DFT results

At the r²SCAN level, Ba12Sr4Ca7BeMo8O48(101) (#8) (remark: may be polar) shows an E_surf of 1.0 J/m2.